First-principles data

ZrPtPd2 in Cmcm by DFT (PBEsol) -> calculated VBM–CBM gap 0.00 eV
AsSeCl in P21/m by HSEsol -> calculated VBM–CBM gap 1.48 eV
Sc2Cu2Sn in P4/mbm, (101) slab, thickness t = 4.7 Å by HSE06 hybrid DFT -> calculated VBM–CBM gap 0.00 eV
CdZnSnPbAs4 in I-4 by revPBE0 -> calculated VBM–CBM gap 0.45 eV
CdAs2 in Pna21, (110) slab, thickness t = 9.9 Å by HSE06 hybrid DFT -> calculated VBM–CBM gap 1.58 eV; vs lab value: bulk CdAs2 (I4122): band gap 1.0 eV (298 K)
GaAl3N2As2 in P1 by HSE06 hybrid DFT (remark: doubtful) -> calculated VBM–CBM gap 0.29 eV
SnS in P4/nmm, (001) slab, thickness t = 23.0 Å by HISS+SOC -> calculated VBM–CBM gap 1.19 eV; vs lab value: bulk SnS (orthorhombic, Pnma): band gap 1.08 eV
ZrAuGa, thin (11-20)-oriented layer, ≈9-Å-thick layer by SOGGA -> calculated VBM–CBM gap 0.00 eV
Sr2Pd2Ag in P4/mbm by HSE06 hybrid DFT -> calculated VBM–CBM gap 0.00 eV
Zr2MoO6 in C2/m by PBEsol+DMFT -> calculated VBM–CBM gap 0.00 eV
TiRu3RhAl3 in P4mm, (110) slab, thickness t = 8.5 Å by HSE06 hybrid DFT -> calculated VBM–CBM gap 0.00 eV
RuSe2 in C2/m by DFT-LDA -> calculated VBM–CBM gap 0.23 eV; vs lab value: RuSe2 (Pa-3): optical gap 1.0 eV (298 K)